Ni2PdPt2 (space group C2/m)
functional: r2SCAN
plasma frequency: 5.10 eV
rms Fermi velocity: 3.94 ×10⁵ m/s
resistivity times mean free path: 9.12 ×10⁻¹⁶ Ω m²
lowest plasma frequency: 4.89 eV
highest plasma frequency: 5.33 eV
resistivity times mean free path along best axis: 8.41 ×10⁻¹⁶ Ω m²

MnNi6Zn3 (space group P21/m)
functional: r2SCAN
plasma frequency: 4.47 eV
rms Fermi velocity: 4.27 ×10⁵ m/s
resistivity times mean free path: 13.1 ×10⁻¹⁶ Ω m²
lowest plasma frequency: 4.05 eV
highest plasma frequency: 4.87 eV
resistivity times mean free path along best axis: 11.8 ×10⁻¹⁶ Ω m²

TaCuAu2 (space group P4mm)
functional: r2SCAN
plasma frequency: 5.86 eV
rms Fermi velocity: 5.79 ×10⁵ m/s
resistivity times mean free path: 9.28 ×10⁻¹⁶ Ω m²
lowest plasma frequency: 4.25 eV
highest plasma frequency: 6.52 eV
resistivity times mean free path along best axis: 7.74 ×10⁻¹⁶ Ω m²

LaRhIn (space group P-62m)
functional: r2SCAN
plasma frequency: 3.19 eV
rms Fermi velocity: 3.43 ×10⁵ m/s
resistivity times mean free path: 18.0 ×10⁻¹⁶ Ω m²
lowest plasma frequency: 2.77 eV
highest plasma frequency: 3.88 eV
resistivity times mean free path along best axis: 12.5 ×10⁻¹⁶ Ω m²

CaYPtSi3 (space group Imm2)
functional: r2SCAN
plasma frequency: 3.62 eV
rms Fermi velocity: 4.38 ×10⁵ m/s
resistivity times mean free path: 18.8 ×10⁻¹⁶ Ω m²
lowest plasma frequency: 3.49 eV
highest plasma frequency: 3.83 eV
resistivity times mean free path along best axis: 14.4 ×10⁻¹⁶ Ω m²

Sc5Rh2Pt (space group I4/mcm)
functional: r2SCAN
plasma frequency: 2.28 eV
rms Fermi velocity: 2.03 ×10⁵ m/s
resistivity times mean free path: 21.2 ×10⁻¹⁶ Ω m²
lowest plasma frequency: 1.78 eV
highest plasma frequency: 2.49 eV
resistivity times mean free path along best axis: 18.1 ×10⁻¹⁶ Ω m²

CoRu4Ir (space group Amm2)
functional: r2SCAN
plasma frequency: 4.88 eV
rms Fermi velocity: 3.75 ×10⁵ m/s
resistivity times mean free path: 8.66 ×10⁻¹⁶ Ω m²
lowest plasma frequency: 3.20 eV
highest plasma frequency: 6.26 eV
resistivity times mean free path along best axis: 5.88 ×10⁻¹⁶ Ω m²

Ca3GaAlSi2 (space group Imm2)
functional: r2SCAN
plasma frequency: 2.67 eV
rms Fermi velocity: 5.27 ×10⁵ m/s
resistivity times mean free path: 37.1 ×10⁻¹⁶ Ω m²
lowest plasma frequency: 1.08 eV
highest plasma frequency: 3.28 eV
resistivity times mean free path along best axis: 22.4 ×10⁻¹⁶ Ω m²

Sc6C2OS3 (space group C2/m)
functional: r2SCAN
plasma frequency: 3.88 eV
rms Fermi velocity: 5.27 ×10⁵ m/s
resistivity times mean free path: 18.0 ×10⁻¹⁶ Ω m²
lowest plasma frequency: 3.27 eV
highest plasma frequency: 4.23 eV
resistivity times mean free path along best axis: 15.5 ×10⁻¹⁶ Ω m²

BaRuGa3 (space group Pm-3m)
functional: r2SCAN
plasma frequency: 2.80 eV
rms Fermi velocity: 3.35 ×10⁵ m/s
resistivity times mean free path: 23.1 ×10⁻¹⁶ Ω m²

Sc2Pt3In2 (space group C2/m)
functional: r2SCAN
plasma frequency: 3.47 eV
rms Fermi velocity: 4.41 ×10⁵ m/s
resistivity times mean free path: 19.1 ×10⁻¹⁶ Ω m²
lowest plasma frequency: 2.22 eV
highest plasma frequency: 4.16 eV
resistivity times mean free path along best axis: 13.8 ×10⁻¹⁶ Ω m²

PdPt6Sn (space group P4/mmm)
functional: r2SCAN
plasma frequency: 5.12 eV
rms Fermi velocity: 3.88 ×10⁵ m/s
resistivity times mean free path: 8.04 ×10⁻¹⁶ Ω m²
lowest plasma frequency: 5.10 eV
highest plasma frequency: 5.13 eV
resistivity times mean free path along best axis: 8.04 ×10⁻¹⁶ Ω m²